DFT results

hexagonal Pd2Ge (P-62m), (10-10) surface, ending in Pd over Ge, Pd and Pd2Ge
functional: r2SCAN
surface energy σ: 1.39 J/m²

florenskyite (TiFeP), (210) surface plane, P termination above Ti
functional: r2SCAN
surface energy σ: 1.71 J/m²